compound & symmetry & case & method & remark & result \\
\hline
TaNbCo2Cu2 & Cm & neutral V_Cu (next to 1 Co and 5 Cu), 36-atom cell & GGA-PBEsol & - & near-Fermi-level density of states (DOS, window half-width ≈ 0.4 eV) 1.194 states/eV per atom \\
KAgC2 & P4/mmm & (110) surface, 14.9 Å film & GGA-PBEsol & - & electron affinity (EA) 3.0 eV \\
Fe4CoGa2 & R-3m & Zn substituting for Fe (next to 3 Co, 7 Fe and 4 Ga), 1 in 16 & GGA-PBEsol & - & substitution energy E_sub 0.4 eV \\
BaAuGe & P213 & Al_Ge, 1 in 8 & r²SCAN & - & a-axis lattice constant 6.945 Å; ⟨dNN⟩ (dopant site, 3-fold coordination) 2.471 Å; change in average atomic volume 0.238 % \\
Hf4C2AsTe(11-20) & P-6m2 & 3.4 Å film & GGA-PBEsol & - & surface energy σ 1.6 J m⁻² \\
YH2Cl & P6/mmm & - & HSE & - & calculated direct band gap 2.086 eV \\
LaYAgCu(110) & P4mm & 7.5 Å film & r²SCAN & - & near-Fermi-level density of states (DOS, window half-width ≈ 0.2 eV) 0.852 states/eV per atom \\
ZnGa4GeN6 & Cm & B substituting for Ga (site 1 of 2), 1 in 12 & QSGW & - & calculated largest energy gap near the Fermi level 3.253 eV; calculated electronic gap between occupied and empty levels 3.253 eV \\
Cr2RhN(11-20) & R3m & 4.0 Å film & MACE-MPA-0 (machine-learned potential) & - & surface energy σ 2.2 J m⁻² \\
LaRhSi2(001) & Cmcm & 4.2 Å film & HSE & - & workfunction 3.9 eV \\
GaAl5As4Sb2 & P3m1 & Zn_Al (site 2 of 5), 1 in 20 & GGA-PBEsol & doubtful & calculated largest energy gap near the Fermi level 0.229 eV \\
SrAgZnSi2 & I-4m2 & - & OFR2 & doubtful: it includes the strain energy of another functional's geometry & formation enthalpy -0.3 eV/atom \\
alpha-GeSe & Pnma & Co_Ge, 1 in 16 & r²SCAN & - & net spin magnetic moment per cell 3 μ_B; largest on-site spin moment 2.358 μ_B \\
Ca2Zn7In & C222 & Cu_Zn (site 3 of 5), 1 in 21 & PET-MAD-S 1.6 (machine-learned potential) & - & substitution energy E_sub 0.3 eV \\
TlCoBiCl6(11-20) & P312 & 13.4 Å film & HSE & - & mean nearest-neighbor separation 2.497 Å; film thickness (nucleus to nucleus) 12.77 Å; shortest interatomic distance 2.227 Å \\
YPdAuIn(110) & F-43m & 7.2 Å film & r²SCAN+SOC & doubtful: it includes the strain energy of another functional's geometry & surface energy σ 1.0 J m⁻² \\